Calculated properties

| compound | space group | system | experimental value | method | remark | result |
|---|---|---|---|---|---|---|
| InGaAs2 | #156 | (11-20) surface, t_film = 8.4 Å | Ga0.5In0.5As (alloy): band gap = 0.8 eV (polycrystal, 100 K, direct, n = 5e16 to 2.5e18 cm-3, photoconductivity) | HSE03 | - | calculated band gap 1.59 eV |
| Al3Sb2As | P3m1 | Ge substituting for Al (next to 1 As and 3 Sb), 1 in 12 | - | DFT-PBE | - | substitution energy 1.12 eV |
| SnSi2Ge3 | #8 | (010) surface, H-terminated 8.1 Å slab | - | DFT-PBE | - | ionization potential 4.28 eV |
| CsCl-type LiPd | Pm-3m | Pt substituting for Pd, 1 in 16 | - | vdW-DF2 | doubtful: it includes the strain energy of another functional's geometry | substitution energy -0.19 eV |
| Al4As3Sb | #8 | (010) surface, t_film = 4.1 Å | - | HSE06@PBE | - | calculated smallest direct gap 2.601 eV |
| CaCo2P2 | #139 | neutral vacancy on the P sublattice, 25-site supercell | - | DFT-PBE | - | density of states within about 0.4 eV of the Fermi level 0.684 states/eV per atom; spin polarisation near the Fermi level 12.67 %; net spin moment of the cell 3.388 μB; largest spin moment on one atom 0.457 μB |
| beta-Ga2O3 | C2/m | (001) surface, 5.6 Å film | - | r2SCAN+D3(BJ) | - | ionization potential 7.06 eV |
| InAlN2 | #156 | (11-20) surface, t_film = 6.6 Å | - | DFT (r2SCAN) | - | ionization potential 5.45 eV |
| PdAu2Cu5 | #123 | - | - | DFT-PBE | - | lattice constant a 3.916 Å; lattice constant c 7.276 Å |
| TaNbP4 | #8 | (010) surface, t_film = 9.7 Å | - | DFT-PBEsol | - | work function 4.52 eV |
| LaB12Pb | P4/mmm | neutral B vacancy (site 2 of 3), 28-atom cell, from the pure elements | - | DFT-PBEsol | - | defect formation energy 3.41 eV |
| PtNiTe2 | R3m | neutral Pt vacancy, under +1.5% of biaxial strain in the (0001) plane, 28-atom cell, from the pure elements | - | MACE-MPA-0 (machine-learned potential) | doubtful: it includes the strain energy of another functional's geometry | defect formation energy 1.07 eV |
| HfTi2N3 | #155 | - | - | DFT-PBE | doubtful: it includes the strain energy of another functional's geometry | energy of mixing from TiN and HfN in the P-6m2 structure 9.081 meV/atom |
| WMoSeTe3 | #11 | ultrathin sheet, layer count 2 | - | r2SCAN+rVV10 | - | electron affinity 3.98 eV |
| In2AlAs2Sb | #44 | - | - | PET-OMat-S (machine-learned potential) | - | volume 29.7 Å³ per atom |
| NbWS4 | P-6m2 | neutral Li interstitial, 24-atom cell, from the pure elements | - | PET-MAD-S 1.6 (machine-learned potential) | doubtful: it includes the strain energy of another functional's geometry | defect formation energy -1.91 eV |
| HfZrCN | #31 | (100) surface, t_film = 4.8 Å | - | DFT-PBE | - | mean distance to the nearest neighbour 2.106 Å; distance between the film's outermost nuclei 3.178 Å; shortest distance between two atoms 2.030 Å |
| MgZnO2 | #156 | substitutional F impurity at the O site (next to 3 Mg and 1 Zn), substitution level 1/18 | - | DFT-PBE | - | substitution energy 0.35 eV |
| ferroelectric NaNO2 | - | (110) surface, t_film = 14.8 Å | - | revTPSS | - | ionization potential 5.74 eV |
| NaBiS2 | #166 | (11-20) surface, t_film = 8.1 Å | - | DFT (r2SCAN) | - | surface energy 0.41 J/m² |
| Mo4S5Se3 | #156 | substitutional Fe impurity at the Mo site (site 3 of 4), 8.33% Fe doping | - | DFT (LDA) | doubtful | net spin moment of the cell 2 μB; largest spin moment on one atom 1.268 μB |
| Sb4SeTe5 | #12 | ultrathin sheet, 1-layer slab | - | r2SCAN+D3(BJ) | - | electron affinity 4.25 eV |
| HfSnSe4 | #88 | (001) surface, t_film = 13.7 Å | - | DFT-PBE | - | work function 5.94 eV |
| Al3GaP4 | #215 | - | - | DFT-PBE | - | highest zone-centre vibration of the computed cell 425.2 cm⁻¹; energy of mixing from AlP and GaP in the F-43m structure 2.175 meV/atom |
| Re24Ti5 | #217 | neutral vacancy on the Ti sublattice (next to 15 Re and 1 Ti), 29-site supercell | - | DFT-PBEsol | - | density of states within about 0.4 eV of the Fermi level 0.751 states/eV per atom |
| CoFe | Cmmm | (010) surface, 4.0 Å film | - | RPBE | - | work function 4.51 eV |
| rock salt InN | - | (110) surface, t_film = 4.9 Å | - | DFT-PBEsol | - | surface energy 1.79 J/m² |
| HgZnSe2 | #156 | (11-20) surface, t_film = 6.2 Å | - | revPBE | - | electron affinity 3.92 eV |
| ZrSiN2O | #9 | (010) surface, t_film = 5.7 Å | - | hybrid DFT (HSE06) | - | ionization potential 7.02 eV |
| Cu3Ge | #187 | - | - | DFT (r2SCAN) | - | density of states within about 0.4 eV of the Fermi level 0.304 states/eV per atom |
| In3GaSbN3 | #6 | - | - | DFT-PBEsol | - | volume 17.5 Å³ per atom |
| WMoS3Se | #156 | substitutional Nb impurity at the W site (site 1 of 2), substitution level 1/6 | - | PBE+D3(BJ) | doubtful | lattice constant c 24.42 Å |